Calculated properties

Task: estimate the SevenNet-0 (machine-learned potential) result for half-Heusler BiPtLa (No. 216).
Answer: lowest zone-center optical phonon frequency (negative if imaginary) 74.04 cm^-1

Task: estimate the AM05 result for InGaAlSb3 (P3m1) (+0.5% biaxial strain in the (0001) plane).
Answer: volume per atom 31.1 Å³/atom

Q: What does GGA-PBE give for Mn2W2CS (No. 31) (remark: doubtful)?
A: The DOS within ~0.4 eV of EF is 0.881 states/eV per atom.

Q: What does CHGNet 0.3.0+D3(BJ) (machine-learned potential) give for AlInO3 (No. 74) (+1% biaxial strain parallel to (010))?
A: The E_strained − E_unstrained is 2.220 meV atom⁻¹ and the half-trace of the in-plane stress tensor (compression negative) is 3.506 GPa.

Task: estimate the GGA-PBEsol result for antiperovskite SnCa3O (remark: without LO-TO splitting).
Answer: highest Γ-point phonon frequency 301 cm^-1

Q: What does LDA+SOC give for SnCuO2 (No. 99) (uniaxial strain ε = -1% along [100])?
A: The calculated band gap is 0.00 eV.

Q: What does DFT-LDA give for ordered GaP0.5As0.5 (No. 156)?
A: The single-crystal elastic constant C13 is 38.41 GPa, the single-crystal elastic constant C33 is 169.2 GPa, the single-crystal elastic constant C44 is 44.90 GPa, the νH is 0.243, the Vickers hardness HV from an empirical formula is 7.664 GPa and the isotropic aggregate VP is 5.521 km s⁻¹.

Task: estimate the r²SCAN result for HfTi3O8 (Pmmm) (+1.6% uniaxial strain along [010], other dimensions held).
Answer: calculated band gap 2.16 eV

Task: estimate the PET-MAD-S 1.6 (machine-learned potential) result for zinc-blende InN (-2.4% (001) biaxial strain, out-of-plane dimension fixed).
Answer: lowest zone-center optical phonon frequency (negative if imaginary) 489.5 cm^-1

Q: What does GGA-PBEsol give for Ni2Pt (No. 71)?
A: The longest Pt bond length in the first coordination shell is 2.632 Å.

Q: What does GGA-PBE give for SiC (No. 44)?
A: The D_calc is 2.910 g/cm3, the average nearest-neighbor distance ⟨dNN⟩ is 1.753 Å, the a is 3.082 Å, the unit-cell parameter b is 5.663 Å, the lattice parameter c is 5.242 Å and the average C-site bond length (4 nearest neighbors) is 1.841 Å.
In the lab, SiC (phase not stated) shows a density of 3.21 g/cm³ (pore-free).

Task: estimate the GGA-PBEsol result for PdFeAs2Se2 (No. 4) (remark: doubtful: the gap is so narrow that the bands may be inverted).
Answer: reciprocal of the direction-averaged inverse hole effective mass 0.893 m₀